Calculated properties

BaCaZnMg (F-43m) by r2SCAN meta-GGA -> E_f -0.1 eV atom⁻¹
Ta2Hf3VC3 (P3m1) by r2SCAN meta-GGA -> E_f -0.6 eV atom⁻¹